Compound; Space group; Case; Functional; Result
Fe2Co3Ni2 (11-20) surface; #160; 6.2 Å thin film; optPBE-vdW; magnetic moment per atom 1.72 μB per atom
AuCu3Al2; #141; -; DFT-PBEsol; "density of electronic states g(E) within roughly 0.4 eV on either side of the Fermi level 0.223 states/eV per atom; GH 59.54 GPa; aggregate Young's modulus Y (VRH) 157.6 GPa; stiffness matrix element C11 188.7 GPa; stiffness matrix element C12 145.2 GPa; stiffness matrix element C13 112.0 GPa"